Computed values

DFT-PBEsol gives InAlSb2 (P3m1) an average electron effective mass of 0.04 m₀.